First-principles data

Within r2SCAN ΔSCF on r2SCAN+rVV10 geometries, a Cl atom (in Cl2Ga; bonded to Ga, and to Ir of the surface) of reacted GaCl3 (split into Cl2Ga (on Ir) and Cl (on Ir)) on Ir(111), with a quarter layer of O in fcc hollows (2×2) (coverage 0.98 per nm²) (remark: its lab check passed, but had no case like this; other products may be lower) is found to have a Cl 2p3/2 core-level binding energy (CLBE, Fermi-level reference, aligned to one measured peak) of 198.04 eV.
A Cl atom (in BCl2; bonded to B, and to Al of the surface) of the adsorbed product of the step BCl3 → BCl2* + Cl* on pristine α-Al2O3(0001) (coverage 0.73 per nm²) was studied in PBEsol ΔSCF on r2SCAN+rVV10 geometries (remark: its lab check passed, but had no case like this; the product may have lower forms), where its Cl 2p3/2 BE (vs. E_vac of the adsorbate-free surface, one-point calibration to experiment) equals 206.93 eV.
Within r2SCAN ΔSCF on r2SCAN+rVV10 geometries, a Cl atom (in Cl2HOV; bonded to V; one of 2 alike) of the adsorbed product of the step O-VCl3* + H2O → O-VCl2(OH)* + HCl (earlier: VCl4 binds at O-H and loses Cl as HCl) on α-cristobalite SiO2(101) surface with 4.9 single silanol groups per nm² (coverage 0.61 per nm²) (remark: its lab check passed, but had no case like this; the product may have lower forms) is found to have a Cl 2p3/2 BE (vs. E_vac of the adsorbate-free surface, one-point calibration to experiment) of 204.62 eV.